DFT results

Ti-Ni-Al compound Ti4NiAl11 [No. 99]
functional: r2SCAN
mean Bader basin volume (Ti): 11.9 Å³
mean Bader basin volume (Ni): 17.9 Å³
mean Bader basin volume (Al): 16.2 Å³

strontium palladium copper arsenide Sr2PdCu3As4 [No. 115]
functional: r2SCAN
mean Bader basin volume (Sr): 17.9 Å³
mean Bader basin volume (Pd): 19.7 Å³
mean Bader basin volume (Cu): 14.4 Å³
mean Bader basin volume (As): 22.6 Å³

Ba-Rh-Ir compound Ba6RhIr [No. 12]
functional: r²SCAN+rVV10
mean Bader basin volume (Ba): 48.0 Å³
mean Bader basin volume (Rh): 42.7 Å³
mean Bader basin volume (Ir): 43.9 Å³

SrLaON [No. 51]
functional: r2SCAN
mean Bader basin volume (Sr): 19.0 Å³
mean Bader basin volume (La): 23.0 Å³
mean Bader basin volume (O): 18.8 Å³
mean Bader basin volume (N): 22.4 Å³

Sr-Ag-Al compound SrAgAl [No. 62]
functional: r2SCAN
mean Bader basin volume (Sr): 20.1 Å³
mean Bader basin volume (Ag): 31.8 Å³
mean Bader basin volume (Al): 22.1 Å³

Zr-Ti-Pt compound ZrTiPt [No. 74]
functional: r2SCAN
mean Bader basin volume (Zr): 15.9 Å³
mean Bader basin volume (Ti): 12.6 Å³
mean Bader basin volume (Pt): 25.0 Å³

Cr-Co compound CrCo5 [No. 12]
functional: r2SCAN
mean Bader basin volume (Cr): 10.0 Å³
mean Bader basin volume (Co): 11.3 Å³

Y-Pt-Zn compound Y4Pt2Zn [No. 166]
functional: r2SCAN
mean Bader basin volume (Y): 17.0 Å³
mean Bader basin volume (Pt): 38.4 Å³
mean Bader basin volume (Zn): 22.7 Å³

Zr8C4ON3 [No. 166]
functional: r2SCAN
mean Bader basin volume (Zr): 11.6 Å³
mean Bader basin volume (C): 14.2 Å³
mean Bader basin volume (O): 12.0 Å³
mean Bader basin volume (N): 13.3 Å³

lanthanum nickel phosphide La2Ni3P4 [No. 115]
functional: r2SCAN
mean Bader basin volume (La): 19.4 Å³
mean Bader basin volume (Ni): 12.2 Å³
mean Bader basin volume (P): 18.7 Å³

CaCO3·H2O [P31]
functional: r²SCAN+rVV10
mean Bader basin volume (Ca): 11.5 Å³
mean Bader basin volume (H): 1.7 Å³
mean Bader basin volume (C): 2.8 Å³
mean Bader basin volume (O): 15.1 Å³

Mg-Ag-Ga compound Mg2Ag3Ga8 [No. 12]
functional: r2SCAN
mean Bader basin volume (Mg): 7.5 Å³
mean Bader basin volume (Ag): 20.6 Å³
mean Bader basin volume (Ga): 21.3 Å³

Mg-Ag-Sn compound Mg8Ag2Sn [No. 44]
functional: r2SCAN
mean Bader basin volume (Mg): 9.1 Å³
mean Bader basin volume (Ag): 52.8 Å³
mean Bader basin volume (Sn): 54.6 Å³

calcium cadmium arsenide CaCd2As2 [No. 164]
functional: r2SCAN
mean Bader basin volume (Ca): 14.5 Å³
mean Bader basin volume (Cd): 21.4 Å³
mean Bader basin volume (As): 31.9 Å³

tantalum manganese gallium carbide Ta3MnGa2C2 [No. 156]
functional: r2SCAN
mean Bader basin volume (Ta): 13.6 Å³
mean Bader basin volume (Mn): 10.5 Å³
mean Bader basin volume (Ga): 18.2 Å³
mean Bader basin volume (C): 10.9 Å³

strontium calcium aluminum germanide SrCa2Al2Ge2 [No. 71]
functional: r2SCAN
mean Bader basin volume (Sr): 20.4 Å³
mean Bader basin volume (Ca): 15.9 Å³
mean Bader basin volume (Al): 20.9 Å³
mean Bader basin volume (Ge): 43.5 Å³

La-Au-Zn compound LaAuZn11 [No. 12]
functional: r2SCAN
mean Bader basin volume (La): 22.0 Å³
mean Bader basin volume (Au): 21.4 Å³
mean Bader basin volume (Zn): 15.1 Å³

Mn2Fe(CN)6 [No. 162]
functional: r2SCAN
mean Bader basin volume (Mn): 10.4 Å³
mean Bader basin volume (Fe): 7.8 Å³
mean Bader basin volume (C): 10.1 Å³
mean Bader basin volume (N): 17.9 Å³

Li2ZrGeTe4 [No. 10]
functional: r²SCAN+rVV10
mean Bader basin volume (Li): 4.2 Å³
mean Bader basin volume (Zr): 15.4 Å³
mean Bader basin volume (Ge): 18.8 Å³
mean Bader basin volume (Te): 41.2 Å³

BaNi3Ge2 [C2/m]
functional: r2SCAN
mean Bader basin volume (Ba): 27.0 Å³
mean Bader basin volume (Ni): 13.6 Å³
mean Bader basin volume (Ge): 20.6 Å³

FrAsO2 [No. 57]
functional: r2SCAN
mean Bader basin volume (Fr): 39.1 Å³
mean Bader basin volume (As): 23.2 Å³
mean Bader basin volume (O): 17.5 Å³

La-Pd-Au compound LaPd4Au [No. 65]
functional: r2SCAN
mean Bader basin volume (La): 21.3 Å³
mean Bader basin volume (Pd): 17.8 Å³
mean Bader basin volume (Au): 20.9 Å³

Ca6Sb3P [No. 14]
functional: r²SCAN+rVV10
mean Bader basin volume (Ca): 16.6 Å³
mean Bader basin volume (Sb): 61.0 Å³
mean Bader basin volume (P): 44.2 Å³

La-Ni-Ru compound La3Ni2Ru4 [No. 2]
functional: r2SCAN
mean Bader basin volume (La): 19.4 Å³
mean Bader basin volume (Ni): 14.7 Å³
mean Bader basin volume (Ru): 18.6 Å³